Simulation summary

optB88-vdW//rev-vdW-DF2 gives HCOOH adsorbed on Ir(111) precovered with 1.9 (EtCp) per nm² (1.61 nm² cell) (remark: the same calculation in rev-vdW-DF2 missed its lab check on clean surfaces) an adsorption energy (negative if bound) of -0.71 eV.